Simulation summary

crystal, symmetry, method, remark, formation energy [eV/atom]
VSn2Se6, P-31m, BEEF-vdW, not the ground state; doubtful, -0.38
KHfCl3, P63/mmc, r2SCAN, -, -1.74
Hf2TaNiSi4, Pmm2, LDA, doubtful: it includes the strain energy of another functional's geometry, -0.43
CaMg2CdSe4, Fmmm, SCAN+rVV10, doubtful: it includes the strain energy of another functional's geometry, -1.39
Fe6N, P-31m, OFR2, doubtful: it includes the strain energy of another functional's geometry, 0.03
SrZn2PbTe4, P2/m, PBEsol, -, -0.53
K3LuH2F4, C2/m, HSE06, -, -2.41
Co3Pt2Al3, R-3m, r2SCAN+rVV10, doubtful: it includes the strain energy of another functional's geometry, -0.36
Pb3Mg3SSe5, P3m1, r2SCAN, -, -1.03
Sc2Se2Te, Immm, LDA, -, -1.55
Pb3Cd2Se5, R-3m, r2SCAN, -, -0.66
Ta4Co3Ni, Amm2, PBEsol, -, -0.20
Cr3Sn, Pm-3n, RPA@r2SCAN, -, 0.14
RuCuAl4, C2/m, HSE06, doubtful: it includes the strain energy of another functional's geometry, -0.45
ordered AgBr0.5I0.5, P4/mmm, PBEsol+D3, -, -0.53
VPd, P4/mmm, PBEsol, -, -0.22
BiSF, Pnma, LDA, doubtful: it includes the strain energy of another functional's geometry, -1.43
HfV3O8, C2/m, PBEsol, -, -2.70
Cd2AlIn3Se8, R-3m, MACE-MPA-0+D3(BJ) (machine-learned potential), -, -0.61
MoMn2AlB4, Pmmm, r2SCAN, -, -0.38
Hf6RuTeSe, P-6, PET-OMat-S (machine-learned potential), -, -0.48
PdGaF6, C2/m, LDA, doubtful: it includes the strain energy of another functional's geometry, -1.98
In4N3P, Cm, MACE-MPA-0 (machine-learned potential), -, 0.06
HfTaSi2C4, P3m1, LAK, -, -0.10